DFT results

## MoZn4O5 in P4_2/mmc, temperature: 300
Boltzmann equation in r2SCAN+U results
mean width of the phonons, as a share of their frequency, at 300 K by the Boltzmann equation in r2SCAN+U: 0.75 %
share of the lattice thermal conductivity that is tunnelling between modes at 300 K by the Boltzmann equation in r2SCAN+U: 1.89 %

## W2NiO6 in P4_2/mnm, temperature: 300
Boltzmann equation in r2SCAN+U results
mean width of the phonons, as a share of their frequency, at 300 K by the Boltzmann equation in r2SCAN+U: 1.91 %
share of the lattice thermal conductivity that is tunnelling between modes at 300 K by the Boltzmann equation in r2SCAN+U: 3.82 %

## VMg4O5 in R-3m, temperature: 300
Boltzmann equation in r2SCAN+U results
mean width of the phonons, as a share of their frequency, at 300 K by the Boltzmann equation in r2SCAN+U: 0.66 %
share of the lattice thermal conductivity that is tunnelling between modes at 300 K by the Boltzmann equation in r2SCAN+U: 1.81 %

## Cr2NiO7 in P2_1/c, temperature: 300
Boltzmann equation in r2SCAN+U results
mean width of the phonons, as a share of their frequency, at 300 K by the Boltzmann equation in r2SCAN+U: 3.35 %
share of the lattice thermal conductivity that is tunnelling between modes at 300 K by the Boltzmann equation in r2SCAN+U: 27.92 %

## beta-NiB4O7, temperature: 300
Boltzmann equation in r2SCAN+U results
mean width of the phonons, as a share of their frequency, at 300 K by the Boltzmann equation in r2SCAN+U: 0.58 %
share of the lattice thermal conductivity that is tunnelling between modes at 300 K by the Boltzmann equation in r2SCAN+U: 1.51 %

## ZnCu2O3 in I-4m2, temperature: 300
Boltzmann equation in r2SCAN+U results
mean width of the phonons, as a share of their frequency, at 300 K by the Boltzmann equation in r2SCAN+U: 1.08 %
share of the lattice thermal conductivity that is tunnelling between modes at 300 K by the Boltzmann equation in r2SCAN+U: 0.95 %

## VMg3O4 in Pm-3m, temperature: 300, grain: 20
Boltzmann equation in r2SCAN+U results
mean width of the phonons, as a share of their frequency, at 300 K by the Boltzmann equation in r2SCAN+U: 0.68 %
share of the lattice thermal conductivity that is tunnelling between modes at 300 K by the Boltzmann equation in r2SCAN+U: 1.31 %

## Al3FeO6 in R3, temperature: 300
Boltzmann equation in r2SCAN+U results
mean width of the phonons, as a share of their frequency, at 300 K by the Boltzmann equation in r2SCAN+U: 1.02 %
share of the lattice thermal conductivity that is tunnelling between modes at 300 K by the Boltzmann equation in r2SCAN+U: 2.43 %

## MnNiMgF6 in P4_2nm, temperature: 300
Boltzmann equation in r2SCAN+U results
mean width of the phonons, as a share of their frequency, at 300 K by the Boltzmann equation in r2SCAN+U: 1.88 %
share of the lattice thermal conductivity that is tunnelling between modes at 300 K by the Boltzmann equation in r2SCAN+U: 7.56 %

## Cu26Ba3O16 in C222, temperature: 300
Boltzmann equation in r2SCAN+U results
mean width of the phonons, as a share of their frequency, at 300 K by the Boltzmann equation in r2SCAN+U: 3.31 %
share of the lattice thermal conductivity that is tunnelling between modes at 300 K by the Boltzmann equation in r2SCAN+U: 43.72 %

## ReCuO4 in Cmcm, temperature: 300
Boltzmann equation in r2SCAN+U results
mean width of the phonons, as a share of their frequency, at 300 K by the Boltzmann equation in r2SCAN+U: 15.88 %

## CrGeMoO6 in P4_2nm, temperature: 300
Boltzmann equation in r2SCAN+U results
mean width of the phonons, as a share of their frequency, at 300 K by the Boltzmann equation in r2SCAN+U: 0.96 %
share of the lattice thermal conductivity that is tunnelling between modes at 300 K by the Boltzmann equation in r2SCAN+U: 2.07 %